1. tetragonal BaO2 (space group I4/mmm): LDA calculated Eg^dir 1.969 eV
2. hexagonal CaPt5 (space group P6/mmm, hexagonal): PBEsol (remark: doubtful) phonon contribution to the c-axis resistivity at 300 K 12.20 micro-ohm cm
3. rorisite (CaFCl) (space group P4/nmm, tetragonal): PBEsol (remark: without LO-TO splitting) ω_max(Γ) 340 cm-1
4. rhombohedral InAlN2 (space group R-3m, rhombohedral): PET-OMAD-S (machine-learned potential) compression modulus 200 GPa
5. cubic diamond (carbon): RPBE calculated Eg^dir 5.540 eV; vs lab value: smallest direct gap = 7.3 eV (diamond, Γ25'v to Γ15c)
6. cubic AuSn3 (space group Pm-3m, cubic): PET-OMAD-S (machine-learned potential) (remark: without LO-TO splitting) ω_max(Γ) 112 cm-1
7. SrGaSnH (space group P3m1), +1.6% biaxial strain in the (0001) plane, other dimensions held: PBE strain-induced change in total energy 4.266 meV per atom, half-trace of the in-plane stress tensor (compression negative) 1.894 GPa
8. A15 Ta3Sb: PBEsol compression modulus 204 GPa
9. rock-salt caesium fluoride (space group Fm-3m, cubic): PBE polycrystalline Poisson's ratio ν (Hill average) 0.302, polycrystalline longitudinal sound velocity 2.756 km/s, S-wave velocity of the polycrystalline material 1.468 km/s, Debye characteristic temperature from elastic data 159.9 K; vs lab value: Poisson's ratio = 0.323 (NaCl structure, polycrystal, 298 K, Voigt-Reuss-Hill average of single-crystal constants, from single-crystal elastic constants), Debye temperature = 245 K
10. antiperovskite Sc3InC (space group Pm-3m, cubic): LDA average volume per atom 18 Å3/atom
11. tetragonal VGeSi (space group P4/nmm, tetragonal): r2SCAN ab-plane ρ × λ 11.28 10⁻¹⁶ Ω m², ρ0 × λ (∥ c) 15.88 10⁻¹⁶ Ω m², polycrystalline Poisson's ratio ν (Hill average) 0.198
12. fcc platinum: PBEsol mass density 21.57 g/cm^3, average nearest-neighbor distance ⟨dNN⟩ 2.769 Å, lattice parameter a 3.916 Å, ⟨d⟩ from the Pt site to its 12 NNs 2.769 Å; vs lab value: density = 21.5 g/cm³ (fc cubic, 293 K), a = 3.924 Å (291 K, X-ray diffraction)